Calculated properties

At the HSE06 level, a Te-vacancy complex in Si-I (charge -1, spin 1/2, about Cs symmetry, nucleus: Si with 4 Si at 2.36 Å, 4.0 Å from the atom with the most spin, mean of 2 alike) (remark: the isotropic part lacks core polarization) shows an isotropic hyperfine interaction with the ²⁹Si nucleus of -11.1 MHz and an A_dip(²⁹Si) (A∥ = A_iso + 2A_dip) of -1.91 MHz.